DFT results

We ran r2SCAN and HSE06 on CaCu3O12Sn4 (Im-3) and found that its static dielectric constant is 18.
When CoTiF6 (R-3) is calculated with r2SCAN+U and HSE06, the static dielectric constant is 7.